When LaAcSn6 (P4/mmm, No. 123) is calculated with r²SCAN, the Fermi-level DOS projected onto La 5d orbitals (per eV per La atom) is 0.51, the Fermi-level DOS projected onto La 4f orbitals (per eV per La atom) is 0.25, the Fermi-level DOS projected onto Ac 6d orbitals (per eV per Ac atom) is 0.43, the Fermi-level DOS projected onto Ac 5f orbitals (per eV per Ac atom) is 0.25, the Fermi-level DOS projected onto Sn 5s orbitals (per eV per Sn atom) is 0.086 and the Fermi-level DOS projected onto Sn 5p orbitals (per eV per Sn atom) is 0.52. When Pd3Ag2Zn (Cmmm) is calculated with r²SCAN, the Fermi-level DOS projected onto Pd 4d orbitals (per eV per Pd atom) is 0.14, the Fermi-level DOS projected onto Ag 4d orbitals (per eV per Ag atom) is 0.049 and the Fermi-level DOS projected onto Zn 3d orbitals (per eV per Zn atom) is 0.006. We ran r²SCAN on LaSbP2 (Cm, No. 8) and found that its Fermi-level DOS projected onto La 5d orbitals (per eV per La atom) is 0.003, its Fermi-level DOS projected onto La 4f orbitals (per eV per La atom) is 0.002, its Fermi-level DOS projected onto Sb 5s orbitals (per eV per Sb atom) is 0.003, its Fermi-level DOS projected onto Sb 5p orbitals (per eV per Sb atom) is 0.012 and its Fermi-level DOS projected onto P 3p orbitals (per eV per P atom) is 0.007. When Ta5Al (Cmmm, No. 65) is calculated with r²SCAN, the Fermi-level DOS projected onto Ta 5d orbitals (per eV per Ta atom) is 0.88 and the Fermi-level DOS projected onto Al 3p orbitals (per eV per Al atom) is 0.37.